Calculated properties

the reaction HCOOH* → COOH* + H* on Ir(211) precovered with 1.6 acac per nm², 1.82 nm² cell, acac: acetylacetonate; optB88-vdW//rev-vdW-DF2 (remark: the same calculation in rev-vdW-DF2 missed its lab check on clean surfaces' barriers; the layer has a lower arrangement that the search missed; counts from the reactant's rearranged layer; the top may be too high, as its layer is in a higher form than the reactant's; the search may have missed a lower arrangement of the layer); reverse activation barrier from the separately adsorbed products: 1.43 eV
surface reaction N$_2$H$_4$(ads) + F(ads) → NH$_2$NH(ads) + HF(ads) on Ru(0001) bearing 11.8 preadsorbed F per nm², 1.02 nm² cell; rev-vdW-DF2 (remark: this method missed its lab check on clean surfaces' barriers; an adsorbed state may be short-lived); reverse activation barrier from the separately adsorbed products: 1.14 eV